DFT results

According to ωB97M-V//r²SCAN+rVV10, the reaction O-H* + SiH3(NiPr2) → O-SiH2(NiPr2)* + H2 (SiH3(NiPr2) = (diisopropylamino)silane) on methylated amorphous SiO<sub>2</sub> with 2.8 × 10¹⁴ Si-CH<sub>3</sub>/cm² and 1.4 × 10¹⁴ OH/cm² (SiOCH model) (1.45 nm² cell) (remark: r2SCAN+rVV10 missed its lab check on barriers; one patch of a glass that a learned potential made; the slab may have a lower form) has an activation barrier (from the adsorbed state) of 1.72 eV and a transition-state energy (relative to the separated reactants) of 0.91 eV.
At the ωB97M-V//r²SCAN+rVV10 with a CCSD(T) cluster correction level, the reaction H2(g) + Cl* → H* + HCl(g) (exchange with a surface group; the two bonds swap partners) at a surface Si atom on Cl-covered Si(001)-2×1, strained by −1.5% in its plane (2.29 nm² cell) (remark: not checked against measurements) shows an activation barrier (from the adsorbed state) of 2.24 eV, a transition-state energy (relative to the separated reactants) of 2.20 eV and a reverse barrier (from the adsorbed products) of 1.65 eV.
According to RPBE//r²SCAN+rVV10, the etch step (*Ge)GeCl3 + *Ge-Cl → *Ge + *Ge + GeCl4(g) (GeCl4 leaving, with a neighbour's Cl; once the site has reacted with 2 Cl2) on Si<sub>0.5</sub>Ge<sub>0.5</sub>(100)-2×1 capped with one Cl per dimer atom (at a site where one Ge atom starts bonded to Cl at 2.24, Si at 2.38, Si at 2.38, Si at 2.43 Å, 1.22 nm² cell) (remark: r2SCAN+rVV10 missed its lab check on barriers; a lower path may exist; includes the strain of a crowded layer; one random arrangement of the alloy) has an activation barrier (from an intermediate) of 0.19 eV and a reverse barrier (from the adsorbed products) of 1.65 eV.